r2SCAN with HSE06 band edges predicts that Sn on As's site in zinc-blende AlAs in F-43m (remark: this method missed its lab check) has a transition level above valence band (+1/0) of 0.35 eV, a transition level below conduction band (+1/0) of 1.73 eV, a transition level above valence band (0/-1) of 0.91 eV and a transition level below conduction band (0/-1) of 1.18 eV.

r2SCAN meta-GGA predicts that an added Sb atom in a-SiCN:H (H content 39 at.%) (charge state +3, averaged over the lowest-energy site in each cell) (remark: this method missed its lab check; the glass is a bond-switching model) has a distance from Sb to its nearest atom of 2.15 Å.

PBEsol on r2SCAN geometries gives Se_O at the inversion domain boundary with the IDB* structure on the (10-10) plane in hexagonal ZnO in P63mc, no. 186 (in the q = 0 charge state) (remark: not checked against measurements) a segregation energy (on the site nearest the fault plane, negative if bound) of 0.047 eV and a segregation energy (on the lowest site near the fault, negative if bound) of -0.011 eV.

optB88-vdW//rev-vdW-DF2 predicts that CCCC(a) → 2 C2(a) over Mo(110) (remark: not checked against measurements) has a reaction energy (each species adsorbed separately) of -1.01 eV.

HSE06-D3//r2SCAN+rVV10 predicts that SiHCl3 on amorphous InGaZnO4 with 6.9 OH/nm² (molecular adsorption, coverage 0.86 nm⁻²) (remark: not checked against measurements; one small patch, and a learned potential made the glass; the surface is metastable, as it has a lower form; at best metastable, as a reacted form is lower in r2SCAN+rVV10; a bond of the surface opens) has an adsorption energy (negative if bound) of -1.43 eV.

PBEsol ΔSCF on r2SCAN+rVV10 geometries predicts that a surface Al atom (bonded to 6 Ni and 2 Al, and to N of the adsorbate; 0.3 Å above the adsorbate-free surface's top heavy atom; one of 2 alike) beside intact adsorbed SiMe2(NMe2)2 on clean (110) surface of NiAl (areal coverage of 1.08 per square nanometer) (remark: its lab check passed, but had no case like this) has a core-level Al 2p3/2 binding-energy shift (relative to the substrate's own line) of 0.28 eV.

r2SCAN-D4//ωB97X-D3(BJ) gives the electron-induced heterolysis B(OH)2 → B(OH)⁺ + OH⁻ in the gas phase (remark: not checked against measurements) a thermochemical threshold energy at 0 K of 12.21 eV.

HSE06-D3(BJ)//r2SCAN+rVV10 predicts that the ligand transfer F* + GeCl4 → Cl* + GeFCl3, which hands Cl to a top Al atom (originally bonded to 3 O and 3 F) on fluorinated α-Al2O3(0001), with 15.3 F per nm² (1.37 nm² cell) (remark: r2SCAN+rVV10 missed its lab check on barriers; a lower path may exist; a surface atom is also pulled from its site) has an activation barrier (from the adsorbed state) of 3.46 eV, a transition-state energy (relative to the separated reactants) of 3.03 eV, a reverse barrier (from the adsorbed products) of 0.89 eV and an overall barrier (largest rise from any state to a later one, desorption included) of 3.46 eV.

ωB97M-V//ωB97X-D3(BJ) gives the gas-phase reaction Ru(tmm)(CO)2 + C6H5OH → RuH(OC6H5)(tmm)(CO)2 (second reactant: a molecular model of a phenolic hydroxyl; surface modeled: an oxidised carbon mask, or a resist; tmm: trimethylenemethane) (remark: not checked against measurements) an activation enthalpy at 298 K (from separated reactants, triplet path) of 237.2 kJ/mol.

ωB97M-V//ωB97X-D3(BJ) predicts that the gas-phase dissociation AlH3(NEtMe2)⁺ → AlH3 + NEtMe2⁺ (remark: not checked against measurements) has a dissociation energy at 0 K of 0.46 eV.

DD-RSH-CAM predicts that a Zn dopant on a Ge site (ZnGe) in alpha-quartz GeO2 (remark: the host's gap may be too wide) has a transition level above valence band (-1/-2) of 5.07 eV and a transition level below conduction band (-1/-2) of 3.60 eV.

r2SCAN-D4/SMD//B3LYP-D4 gives Si–N bond cleavage in the silicon nitride cluster model Si(OH)3-NHSiH3 by two HF molecules in aqueous solution (3 extra explicit H2O, [preassociated etchant] = 1 M, associative mechanism) (remark: this method missed its lab check) a Gibbs energy of the reactant complex relative to the separated reactants (25 °C) of 13.9 kJ/mol, a Gibbs energy of the first transition state relative to the separated reactants (Si-F forms and H transfer, 25 °C) of 28.4 kJ/mol, a Gibbs energy of the intermediate relative to the separated reactants (adduct, 25 °C) of -11.4 kJ/mol, a Gibbs energy of the second transition state relative to the separated reactants (Si-N breaks, 25 °C) of -6.3 kJ/mol and a Gibbs energy of the product complex relative to the separated reactants (25 °C) of -59.9 kJ/mol.